Crystal; Symmetry; System; Functional; Result
Sn₃Ti₂S₁₀; C2/m, monoclinic; uniaxial [010] strain of +0.75%; PBE+D3(BJ); V/N 21 Å3/atom
L10 PdZn; P4/mmm, tetragonal; cell parameters taken from FePd; r2SCAN; "N(E) within ~0.2 eV of E_F 0.260 states/eV per atom; Fermi velocity averaged over the Fermi surface 10.63 10⁵ m/s"